polar Pca2₁ ZrO2 containing Ga on 6.25% of cation sites together with compensating O-site vacancies on 1.56% of O sites, cell relaxed to zero stress, single Zr30Ga2O63 SQS, all units switched together through Pbcm, oxygen penetrating the cation planes by HSE06 on r2SCAN+rVV10 geometries => calculated band-gap energy (at the transition state) 4.94 eV
wurtzite Al0.75Sc0.25N with Gd on 16.7% of the cation sites, stress-free, one quasi-random Al28Sc12Gd8N48 cell by HSE06 on r2SCAN+rVV10 geometries (remark: this method missed its lab check; 4f levels left out) => calculated band-gap energy (counting any defect levels) 4.02 eV
layered hexagonal (held flat) AlN with Cr on 41.7% of the cation sites, stress-free, one quasi-random Al28Cr20N48 cell by DFT-r2SCAN (remark: the same calculation in HSE06 missed its lab check; an electronic state is unsure; a structure has almost no gap, so the k-mesh may be too coarse) => calculated band-gap energy (counting any defect levels) 0.06 eV
wurtzite AlN with Zr on 6.25% of the cation sites and compensating vacancies on 2.08% of the cation sites, stress-free, one quasi-random Al44Zr3N48 cell by r2SCAN+rVV10 (remark: the same calculation in HSE06 missed its lab check) => calculated band-gap energy (counting any defect levels) 2.86 eV
polar orthorhombic ZrO2 containing Sn on 6.25% of cation sites and uncompensated V_O on 1.56% of O sites, σ = 0, single SQS configuration, Zr30Sn2O63 by DFT-r2SCAN (remark: not checked against measurements) => calculated band-gap energy (counting any defect levels) 2.76 eV
antipolar orthorhombic (Pbca) ZrO2 with Y on 6.25% of the cation sites and compensating vacancies on 1.56% of the O sites, with the dopants filling adjacent cation planes in turn, normal to the polar phase's b axis, unstrained Zr30Y2O63 supercell by HSE06 on r2SCAN+rVV10 geometries (remark: not checked against measurements) => calculated band-gap energy (counting any defect levels) 5.04 eV
monoclinic (P21/c) ZrO2 with Sn on 3.12% of the cation sites, stress-free, one quasi-random Zr31SnO64 cell by DFT-HSE06 (remark: not checked against measurements) => calculated band-gap energy (counting any defect levels) 5.18 eV
non-polar orthorhombic (Pbcn) HfO2 with Zr on 75% of the cation sites, with the dopants filling adjacent cation planes in turn, normal to the polar phase's c axis, stress-free, Zr24Hf8O64 cell by HSE06 on r2SCAN+rVV10 geometries => calculated band-gap energy (counting any defect levels) 6.24 eV